rev-vdW-DF2 gives the band of the Hf-Cl stretch of Cl bonded to Hf (mixed with the torsion of OH bonded to Si; one mode per cell) at the reacting site after the step O-HfCl3* + O → O-HfOCl2* + Cl (earlier: HfCl4 binds at O-H and loses Cl as HCl) on Q³ α-cristobalite SiO2(101) surface (4.9 SiOH nm⁻²) (cell covering 1.6 square nanometres) (remark: not checked against measurements; the product may have lower forms; less sure, as it couples to atoms that were held) an infrared intensity (per cell, field normal to the surface) of 1.5 km/mol.